DFT results

According to Stillinger-Weber (force field), the (100) surface of Cd5S3Te2 (Imm2) (8.6 Å film) has a surface formation energy of 0.7 J/m².

At the r2SCAN+D3(BJ)-ATM+SOC level, a (111)-oriented surface of Y$_6$In$_2$C (Fm$\bar{3}$m) (22.4 Å thick film) (remark: doubtful: it includes the strain energy of another functional's geometry) shows a surface formation energy of 1.2 J/m².

According to r2SCAN, the (010) surface of W3Mo2Ni (Amm2) (4.8 Å film) has a surface formation energy of 3.4 J/m².

At the HSE06 level, a (100)-oriented surface of Ru$_2$CuAl$_3$ (P4/nmm) (6.3 Å thick film) (remark: doubtful: it includes the strain energy of another functional's geometry) shows a surface formation energy of 2.0 J/m².

According to r2SCAN+rVV10, the (010) surface of NbRu3Ni2Al4 (Amm2) (8.4 Å film) has a surface formation energy of 2.5 J/m².

According to r2SCAN, the (001) surface of AgAl8 (I4/mmm) (8.0 Å film) has a surface formation energy of 1.1 J/m².

At the HSE06 level, the (100) surface of CaInO2Cl (C2/m) (5.4 Å film) shows a surface formation energy of 0.7 J/m².

According to HSE06, a (110)-oriented surface of ordered Zr$_{0.5}$Ti$_{1.5}$VC$_3$ (C2/m) (8.7 Å thick film) (remark: doubtful: it includes the strain energy of another functional's geometry) has a surface formation energy of 2.5 J/m².

According to vdW-DF3-opt2, a (111)-oriented surface of Y$_2$Ni$_6$B (Fm$\bar{3}$m) (4.5 Å thick film) (remark: doubtful: it includes the strain energy of another functional's geometry) has a surface formation energy of 1.6 J/m².

At the SCAN+rVV10 level, the (101) surface of TaIr4Al5 (P4/mmm) (8.7 Å film) (remark: doubtful: it includes the strain energy of another functional's geometry) shows a surface formation energy of 3.3 J/m².

At the PET-OMAD-S (machine-learned potential) level, a (11$\bar{2}$0)-oriented surface of CsCdBiBr$_6$ (P312) (14.5 Å thick film) shows a surface formation energy of 0.1 J/m².

At the LDA level, a (110)-oriented surface of GeTe$_2$ (I$\bar{4}$2d) (6.2 Å thick film) (remark: doubtful: it includes the strain energy of another functional's geometry) shows a surface formation energy of 0.3 J/m².

According to r2SCAN, a (110)-oriented surface of Ti$_2$FeIn (P4/mmm) (6.1 Å thick film) has a surface formation energy of 1.6 J/m².

According to r2SCAN, a (010)-oriented surface of Ti$_3$Mo$_5$ (C2/m) (6.7 Å thick film) has a surface formation energy of 2.6 J/m².

According to HSE06, a (11$\bar{2}$0)-oriented surface of LaAgSeTe (R$\bar{3}$m) (7.1 Å thick film) has a surface formation energy of 0.4 J/m².

According to r2SCAN, a (11$\bar{2}$0)-oriented surface of RbMgIrCl$_6$ (P312) (9.4 Å thick film) has a surface formation energy of 0.4 J/m².

According to HSEsol, a (10$\bar{1}$0)-oriented surface of Ti$_3$W$_3$Al$_2$ (R32) (8.2 Å thick film) (remark: doubtful: it includes the strain energy of another functional's geometry) has a surface formation energy of 2.6 J/m².

At the SevenNet-0 (machine-learned potential) level, a (001)-oriented surface of Sc$_2$TiO$_5$ (Cmcm) (10.0 Å thick film) shows a surface formation energy of 0.8 J/m².

According to PBEsol, a (100)-oriented surface of Co$_2$Ni$_3$Al$_2$ (C2/m) (11.2 Å thick film) has a surface formation energy of 2.6 J/m².

At the MACE-MPA-0 (machine-learned potential) level, a (101)-oriented surface of BaCaGa (P4/nmm) (8.6 Å thick film) shows a surface formation energy of 0.4 J/m².

According to r2SCAN, a (010)-oriented surface of PtGeSb (P2$_1$/c) (12.9 Å thick film) has a surface formation energy of 1.1 J/m².

According to LDA, a (11$\bar{2}$0)-oriented surface of ZnAl$_4$As$_4$Se (R3m) (8.0 Å thick film) (remark: doubtful: it includes the strain energy of another functional's geometry) has a surface formation energy of 0.8 J/m².

At the optB88-vdW level, a (10$\bar{1}$0)-oriented surface of Zr$_3$CuAl$_3$Si$_2$ (P$\bar{6}$2m) (17.4 Å thick film) (remark: doubtful: it includes the strain energy of another functional's geometry) shows a surface formation energy of 1.9 J/m².

At the MEAM (force field) level, a (0001)-oriented surface of MnCo$_3$ (R$\bar{3}$m) (3.9 Å thick film) shows a surface formation energy of 1.7 J/m².

At the HSE06 level, a (001)-oriented surface of TiTa$_2$W$_8$ (C2/m) (13.7 Å thick film) (remark: doubtful: it includes the strain energy of another functional's geometry) shows a surface formation energy of 3.9 J/m².

At the BLYP level, a (010)-oriented surface of Pb$_5$CdSe$_6$ (C2/m) (19.1 Å thick film) (remark: doubtful: it includes the strain energy of another functional's geometry) shows a surface formation energy of 0.2 J/m².

At the HSEsol level, a (10$\bar{1}$1)-oriented surface of Ta$_2$MoN$_3$ (P$\bar{6}$2m) (9.7 Å thick film) (remark: doubtful: it includes the strain energy of another functional's geometry) shows a surface formation energy of 2.3 J/m².

According to r2SCAN+rVV10, a (110)-oriented surface of TiNbMnRu (P4mm) (10.7 Å thick film) has a surface formation energy of 3.2 J/m².

According to LDA, the (100) surface of BaAg2BSe4 (I-42m) (13.6 Å film) (remark: doubtful: it includes the strain energy of another functional's geometry) has a surface formation energy of 0.6 J/m².

According to r2SCAN, a (001)-oriented surface of Zr$_6$NO$_2$ (Pnnm) (14.6 Å thick film) has a surface formation energy of 1.8 J/m².

At the HSE06 level, a (11$\bar{2}$0)-oriented surface of Sc$_2$AsSe (R$\bar{3}$m) (3.8 Å thick film) (remark: doubtful: it includes the strain energy of another functional's geometry) shows a surface formation energy of 1.0 J/m².

At the MACE-MPA-0 (machine-learned potential) level, a (100)-oriented surface of HfTi$_2$Si$_2$ (P4/mbm) (3.4 Å thick film) shows a surface formation energy of 2.2 J/m².